Simulation summary

r2SCAN+D3(BJ) predicts that KNbP2O8 (space group C2/c) has a theoretical widest gap near the Fermi level of 3.339 eV and a theoretical gap between filled and empty levels of 3.339 eV. r2SCAN meta-GGA gives a Pb substitutional on Sn (PbSn) (site 2 of 3) in Si13 Sn3 (space group Pm, No. 6) (1 out of 6) a theoretical gap between filled and empty levels of 0.026 eV. HSE06 hybrid DFT predicts that Au3 Cu4 Rh1 (space group C2/m, No. 12) (remark: doubtful: it includes the strain energy of another functional's geometry) has an energy of formation of -0.05 eV per atom. optPBE-vdW predicts that Ba3 Ga2(110) surface (space group C2/c, No. 15) (12.3 Å thick film) has a density of states within about 0.2 eV of the Fermi level of 0.906 states/eV per atom. OFR2 gives a neutral Pd-site vacancy (VPd) in Pd1 Si2 Ti2 (space group P4/mbm, No. 127) (30-atom supercell) a density of states within about 0.4 eV of the Fermi level of 0.643 states/eV per atom. r2SCAN meta-GGA gives neutral interstitial Ca (Ca_i) in Ca1 Cs4 F5 (space group I4/m, No. 87) (30-atom supercell) a largest shift of a host atom of 2.918 Å. HSE06 hybrid DFT gives Al1 Ga2 In1 O6(110) surface (space group C2/c, No. 15) (13.0 Å thick film) a theoretical smallest direct gap of 3.740 eV. r2SCAN meta-GGA predicts that a neutral O interstitial (O_i) in Cl6 Ge1 Tl1 V1 (space group P312, No. 149) (27-atom supercell) has a net spin moment of the cell of 4 μB and a largest spin moment on one atom of 1.641 μB. HSE06 hybrid DFT predicts that In1 P1(100) surface (space group P4_2/mnm, No. 136) (14.3 Å thick film) has a surface energy of 0.45 J/m². Experiment gives In1 P1 (F-43m) a surface energy of 0.86 J/m² (single crystal, (110) face, indentation bend fracture). HSE06 hybrid DFT predicts that Bi1 Br6 Cs1 Sr1(11-20) surface (space group P312, No. 149) (3.8 Å thick film) (remark: doubtful: it includes the strain energy of another functional's geometry) has a surface energy of 0.16 J/m². DFT (PBEsol) gives rhombohedral HoOF(0001) surface (18.8 Å thick film) an electron affinity of 4.76 eV. HSE06 hybrid DFT gives a (101) thin film of Ba1 Mg1 (approximately 12 Å thick, with Sr on the outermost Ba sites) a theoretical band gap of 0.00 eV.